Computed values

With rVV10, we obtain for a 2D sheet of In2SSe2 (space group C2/m) (thickness of 2 layers) a conduction band minimum below the vacuum level of 5.17 eV.
Calculations on the (10-11) surface of BaCd2Ge2Li2 (space group R-3m) (7.8 Å thin film) with hybrid DFT (HSE06) (remark: doubtful: this k-mesh is coarse for a metal) yield a conduction band minimum below the vacuum level of 3.09 eV.
With hybrid DFT (HSE06), we obtain for the (110) surface of Rb2PdCl3I (space group Amm2) (10.3 Å film) a conduction band minimum below the vacuum level of 3.48 eV.
With DFT-PBEsol, we obtain for the (11-20) surface of Cd2HgMgTe4 (space group P3m1) (4.6 Å thin film) a conduction band minimum below the vacuum level of 3.35 eV.
Calculations on the (1 1 0) surface of CMgN2 (space group I-42d) (6.3 Å thin film) with HISS yield a conduction band minimum below the vacuum level of 1.64 eV.
With revTPSS, we obtain for the (1 0 0) surface of Sc2Se3 (space group P21/m) (13.0 Å thin film) a conduction band minimum below the vacuum level of 5.46 eV.
Calculations on the (11-20) surface of KScSeTe (space group R3m) (6.1 Å thin film) with HLE17 yield a conduction band minimum below the vacuum level of 4.10 eV.
With TASK, we obtain for the (1 0 0) surface of Cd4HgS5 (space group Imm2) (8.3 Å thin film) a conduction band minimum below the vacuum level of 3.58 eV.